{"compound": "zinc-blende GaAs", "space_group": "F-43m", "system": "Na on Ga's site, charge -1, spin 1/2, about C3v symmetry, nucleus: As with 4 Ga at 2.45 to 2.46 Å, 3.59 Å from the atom with the most spin, mean of 3 alike", "method": "DD-PBE0 on HSE06 geometries", "⁷⁵As NQCC [MHz]": 6.53, "Voronoi atomic spin population ρ [electrons]": 0.048}